Computed values

Q: What does GGA-PBEsol give for SnSi2Ge3 (I-4m2)?
A: The B0 is 70 GPa.